Simulation summary

A neutral vacancy on the magnesium sublattice in SnCdMgSiO₆ (R3) (supercell of 70 atoms) was studied in r2SCAN meta-GGA, where its mean outward shift of the defect site's first shell of neighbours equals 0.119 Å and its largest shift of a host atom equals 0.201 Å. Within DFT-LDA, niobium antimonide (Nb₃Sb) (P4₂/mmc) (at a (001) biaxial strain of -2.4%) is found to have a density of states within about 0.4 eV of the Fermi level of 0.558 states/eV per atom. Within PBE+D3(BJ), the (100) surface plane of ordered Ga₀.₆Al₀.₄Sb (I4̄m2) (film 8.8 angstroms in thickness) (remark: doubtful: it includes the strain energy of another functional's geometry) is found to have a surface energy of 0.72 J/m². Within r2SCAN meta-GGA, the (001) surface plane of MgSiO₃ (C2/m) (film 16.7 angstroms in thickness) is found to have a surface energy of 1.69 J/m². A neutral Al vacancy in wurtzite AlN (P63mc) (36-atom cell, Al-rich) was studied in PET-OMat-S (machine-learned potential), where its formation energy equals 9.48 eV. In3Al3PAs5 (P3m1) was studied in PBE+D3(BJ), where its calculated widest gap near the Fermi level equals 0.499 eV and its calculated gap between filled and empty levels equals 0.499 eV. Within DFT (PBE), SnZnMgGeO₆ (R3) (remark: doubtful: it includes the strain energy of another functional's geometry) is found to have an energy of mixing from MgZnSn2O6 and MgZnGe2O6 in the R3 structure of 6.931 meV/atom. Within DFT-LDA, the (100) surface of MoGeSi (I4mm) (8.2 Å film) is found to have a work function of 4.98 eV. A 2D form of ReMoSe₃S was studied in DFT (PBE), where its formation energy equals -0.43 eV per atom. Within PET-OMat-S (machine-learned potential), Mn4S5O3 (Pm) (remark: not the ground state) is found to have a volume of 16.2 Å³ per atom. The (001) surface of Th2CeO6 (Immm) (5.8 Å film) was studied in r2SCAN meta-GGA, where its ionization potential equals 4.25 eV. ordered FeSe₀.₅Te₀.₅ (P6̄m2) was studied in PET-OMat-S (machine-learned potential) (remark: without LO-TO splitting), where its highest zone-center phonon frequency equals 167 cm⁻¹. A 2D form of ordered WTe₀.₇₅S₁.₂₅ was studied in r2SCAN meta-GGA (remark: doubtful: it includes the strain energy of another functional's geometry), where its formation energy equals -0.54 eV per atom. Within DFT (PBE), a 2D form of hafnium zirconium platinum sulfide (HfZrPtS₆) is found to have an electron affinity of 4.96 eV. Within r²SCAN+SOC, antimony-site germanium in cuprostibite (Cu₂Sb) (1 of 8 replaced) (remark: doubtful: it includes the strain energy of another functional's geometry) is found to have a substitution energy of 0.29 eV. Within DFT (PBEsol), δ-WN (P6̄m2) (remark: doubtful: it includes the strain energy of another functional's geometry) is found to have a formation energy of -0.29 eV per atom. When it is measured, the formation enthalpy is -24.5 kJ/mol, or -0.127 eV/atom (δ, WC-type, 298 K). The (110) surface of zinc-blende SiGe (F-43m) (5.9 Å film, hydrogen-capped) was studied in HSE06 hybrid DFT, where its calculated band gap equals 2.22 eV. As measured, Si0.5Ge0.5 (alloy, amorphous) has an optical gap of 1.45 eV (film, hydrogenated a-Si,Ge:H, about 50 at.% Ge, glow discharge, Tauc plot). the Sc-Al-Au compound Sc₈Al₇Au (Fd3̄m) (distant dopant pair) was studied in r²SCAN+SOC, where its density of states within about 0.4 eV of the Fermi level equals 0.588 states/eV per atom. Within DFT-LDA, CaCuF4 (I4/mcm) is found to have a largest spin moment on one atom of 0.001 μB. alpha-Ga₂O₃ (R3̄c) was studied in PBE0@PBE, where its calculated smallest direct gap equals 5.325 eV. Experimentally, it has a smallest direct gap of 5.3 eV (α (corundum)). Within DFT-LDA, the (110) surface of MnCrGe2 (Fm-3m) (6.2 Å film) is found to have a mean distance to the nearest neighbour of 2.478 Å, a distance between the film's outermost nuclei of 4.491 Å and a shortest distance between two atoms of 2.428 Å. Ir₆YLuBC₃ (P6̄m2) was studied in DFT (PBE) (remark: doubtful: the cell and its end members may not have kept one structure), where its energy of mixing from LuYIr6B4 and LuYIr6C4 in the P6/mmm structure equals -3.478 meV/atom. Within DFT (PBE), Sr2HfZrS6 (I4/m) (remark: doubtful: it includes the strain energy of another functional's geometry) is found to have a formation energy of -1.75 eV per atom. Within MACE-MPA-0 (machine-learned potential), ordered Hf₀.₅Zr₀.₅O₂ (C2/m) is found to have a formation energy of -3.55 eV per atom.